Compound, Case, Functional, Remark, Result
clean W(110) surface, "(tert-butylimido)tris(dimethylamido)tantalum adsorbed on a full inhibitor layer of butanethiol (bound by BuSH → C4H9S* + ½ H2; 6.1 per nm²), less one molecule per cell,, simulation cell cross-section 1.48 nm²", r2SCAN+rVV10, the reference layer relaxed to a lower form, min. d(H···H) between adsorbate and inhibitor 2.15 Å; height of the precursor Ta atom above the topmost heavy atom of the undisturbed layer 3.0 Å; adsorbate net charge from Bader analysis 0.01 e
clean Ru(0001) surface, "bis(ethylcyclopentadienyl)ruthenium adsorbed on a full inhibitor layer of benzenethiol (bound by PhSH → C6H5S* + ½ H2; 1.9 per nm²), simulation cell cross-section 1.57 nm²", r2SCAN+rVV10, -, min. d(H···H) between adsorbate and inhibitor 2.07 Å; height of the precursor Ru atom above the topmost heavy atom of the undisturbed layer 4.1 Å; adsorbate net charge from Bader analysis 0.00 e
bare Cu(111), "(tert-butylimido)tris(dimethylamido)tantalum adsorbed on a full inhibitor layer of butanethiol (bound by BuSH → C4H9S* + ½ H2; 6.1 per nm²), 1.48 nm² cell", r2SCAN+rVV10, -, min. d(H···H) between adsorbate and inhibitor 2.31 Å; height of the precursor Ta atom above the topmost heavy atom of the undisturbed layer 4.5 Å; adsorbate net charge from Bader analysis 0.01 e
amorphous HfO₂ surface bearing 6.7 OH groups per nm², "tetrakis(dimethylamido)hafnium adsorbed on a full inhibitor layer of butanoic acid (bound by nPrCOOH + OH* → C4H7O2* + H2O; 5.0 per nm²), less one molecule per cell,, simulation cell cross-section 1.19 nm²", r2SCAN+rVV10, one patch of a glass that a learned potential made, min. d(H···H) between adsorbate and inhibitor 2.11 Å; height of the precursor Hf atom above the topmost heavy atom of the undisturbed layer 1.0 Å; adsorbate net charge from Bader analysis 0.01 e